First-principles data

| Formula | Symmetry | System | Theory | Remark | Result |
|---|---|---|---|---|---|
| monoclinic HfO2 | P21/c | Os on Hf's site, charge -2, atom: O with 3 Hf at 2.12 to 2.23 Å and 1 Os at 2.33 Å, 2.3 Å from the defect | r2SCAN meta-GGA | - | Bader charge of O (ground state) -1.30 e; change in the Bader charge of O (from the perfect crystal) 0.05 e |
| monoclinic ZrO2 | P21/c | Cl on O's site next to Sr on Zr's site, charge +3, on the O site with 3 Zr at 2.05 to 2.16 Å, atom: O with 1 Cl at 1.71 Å, 2 Zr at 2.17 to 2.39 Å and 1 Sr at 2.36 Å, 1.7 Å from the defect | r2SCAN meta-GGA | - | Bader charge of O (ground state) -0.97 e; change in the Bader charge of O (from the perfect crystal) 0.33 e |
| amorphous SiO₂ with 4.1 OH groups/nm² | - | O atom (bonded to C and Hf; one of 4 alike) of intact adsorbed Hf(OEt)4, coverage 0.34 per nm² | r²SCAN on r²SCAN+rVV10 geometries | one small patch, and a learned potential made the glass; the surface is metastable, as it has a lower form; at best metastable, as a reacted form is lower | Bader charge of O (ground state) -1.23 e; Bader charge of O (with the core hole, counting its charge) -0.70 e; adsorbate's gain of Bader electrons with the core hole (which overstates the charge transfer) 0.07; range of the initial-state O 1s shifts over the like atoms (highest less lowest) 0.27 eV |
| bare bixbyite In2O3(111) | - | surface O atom (bonded to In, and to Cl of the adsorbate; 0.8 Å above the adsorbate-free surface's top heavy atom) beside reacted ClF3 (split into ClF2 (on In and O) and F (on In)), coverage 0.56 per nm² | r²SCAN on r²SCAN+rVV10 geometries | other products may be lower; less sure, as electrons probably drifted into a level that the hole pulls down | Bader charge of O (with the core hole, counting its charge) -0.53 e |
| β-Ga₂O₃ | C2/m | Te-on-O substitution (TeO), charge +2, on the O site with 3 Ga at 1.84 to 1.94 Å | r2SCAN meta-GGA | - | Bader charge of O (one atom 3.0 Å from the defect's centre) -1.31 e; Bader charge of O (mean over 3 atoms 3.1 Å from the defect's centre) -1.28 e; Bader charge of Ga (one atom 3.1 Å from the defect's centre) 1.90 e; Bader charge of O (mean over 2 atoms 3.2 Å from the defect's centre) -1.31 e; Bader charge of Ga (one atom 3.2 Å from the defect's centre, the lower in value of 2 sorts there) 1.90 e; Bader charge of Ga (one atom 3.2 Å from the defect's centre, the higher in value of 2 sorts there) 2.00 e |
| ZrSiO4 | I41/amd | Al on Si's site next to P on Si's site, charge 0 | r2SCAN meta-GGA | - | Bader charge of O (one atom 1.8 Å from the defect's centre) -1.49 e; Bader charge of O (one atom 1.9 Å from the defect's centre) -1.42 e; Bader charge of O (mean over 2 atoms 2.0 Å from the defect's centre) -1.49 e; Bader charge of O (mean over 2 atoms 2.1 Å from the defect's centre) -1.42 e; Bader charge of Zr (mean over 2 atoms 2.8 Å from the defect's centre) 2.74 e; Bader charge of O (one atom 3.3 Å from the defect's centre) -1.49 e |
| aluminum nitride (AlN) | F4̄3m | O_N at the (111) intrinsic stacking fault, charge +1 | r²SCAN (VASP) | - | Bader charge of O (on the site nearest the fault plane) -1.7 e; shortest O-Al distance (on the site nearest the fault plane) 1.943 Å; displacement of O off its site (on the site nearest the fault plane) 0.01 Å; Bader charge of O (far from the fault) -1.7 e; shortest O-Al distance (far from the fault) 1.955 Å; displacement of O off its site (far from the fault) 0.00 Å |
| α-Al2O3 | R-3c | Hf on Al's site next to a vacancy of O, charge -3 | r2SCAN meta-GGA | - | Bader charge of O (one atom 4.5 Å from the defect's centre) -1.65 e |
| adsorbate-free Ir (111) facet | - | O atom (bonded to 3 Ir of the surface) of the adsorbed product of the step MoO2Cl2 → MoOCl2* + O*, coverage 0.98 per nm² | r²SCAN on r²SCAN+rVV10 geometries | the product may have lower forms | Bader charge of O (ground state) -0.77 e; Bader charge of O (with the core hole, counting its charge) -0.62 e; adsorbate's gain of Bader electrons with the core hole (which overstates the charge transfer) 0.87 |
| fluorinated wurtzite ZnO(10-10), with 11.9 F per nm² | - | surface O atom (bonded to 3 Zn; 2.8 Å below the adsorbate-free surface's top heavy atom; one of 2 alike) beside reacted SiHCl3 (split into Cl2HSi (on O) and Cl (on Zn)), coverage 0.75 per nm² | r²SCAN on r²SCAN+rVV10 geometries | the surface is metastable, as it has a lower form; other products may be lower | Bader charge of O (ground state) -1.25 e; Bader charge of O (with the core hole, counting its charge) -0.77 e; range of the initial-state O 1s shifts over the like atoms (highest less lowest) 0.22 eV |
| hydroxylated hexagonal La₂O₃(0001) surface at a coverage of 10.0 OH nm⁻² | - | surface O atom (bonded to O and 3 La; 2.7 Å below the adsorbate-free surface's top heavy atom) beside reacted ClF3 (split into ClF2 (on La) and F (on La)), coverage 0.83 per nm² | r²SCAN on r²SCAN+rVV10 geometries | one of several forms of this termination; the surface is metastable, as it has a lower form; other products may be lower; a little less sure, as it converged slowly | Bader charge of O (with the core hole, counting its charge) -0.43 e |
| adsorbate-free Co (0001) facet | - | O atom (bonded to 2 H, and to Co of the surface) of intact adsorbed H2O, coverage 1.19 per nm² | r²SCAN on r²SCAN+rVV10 geometries | - | Bader charge of O (ground state) -1.25 e; Bader charge of O (with the core hole, counting its charge) -0.98 e; adsorbate's gain of Bader electrons with the core hole (which overstates the charge transfer) 0.52 |
| C-type Y₂O₃ | - | Al-Zr pair (AlY–ZrY), charge +1, on the Y site with 6 O at 2.28 Å and the Y site with 6 O at 2.25 to 2.33 Å | r2SCAN meta-GGA | - | Bader charge of O (one atom 1.6 Å from the defect's centre) -1.40 e; Bader charge of O (one atom 1.7 Å from the defect's centre) -1.39 e; Bader charge of O (mean over 2 atoms 2.5 Å from the defect's centre) -1.56 e; Bader charge of O (one atom 2.8 Å from the defect's centre) -1.44 e; Bader charge of O (one atom 2.9 Å from the defect's centre) -1.57 e; Bader charge of Y (mean over 2 atoms 2.9 Å from the defect's centre) 2.21 e |
| β-Si3N4(0001) with 6.0 NH2 and 6.0 NH per nm² | - | O atom (in C4H10O2Sb; bonded to C and Sb; one of 2 alike) of the adsorbed product of the step N-H* + Sb(OEt)3 → N-Sb(OEt)2* + EtOH, coverage 0.67 per nm² | r²SCAN on r²SCAN+rVV10 geometries | the product may have lower forms | Bader charge of O (ground state) -1.19 e; range of the initial-state O 1s shifts over the like atoms (highest less lowest) 0.08 eV |
| bare GaAs (110) substrate | - | O atom (bonded to H and O, and to Ga of the surface) of intact adsorbed H2O2, coverage 0.74 per nm² | r²SCAN on r²SCAN+rVV10 geometries | at best metastable, as a reacted form is lower; less sure, as electrons probably drifted into a level that the hole pulls down | Bader charge of O (with the core hole, counting its charge) -0.54 e; adsorbate's gain of Bader electrons with the core hole (which overstates the charge transfer) 0.56 |
| bare anatase TiO2(101) | - | surface O atom (bonded to 2 Ti, and to In of the adsorbate; level with the adsorbate-free surface's top heavy atom) beside intact adsorbed InMe3, coverage 0.86 per nm² | r²SCAN on r²SCAN+rVV10 geometries | - | Bader charge of O (ground state) -1.13 e; Bader charge of O (with the core hole, counting its charge) -0.73 e |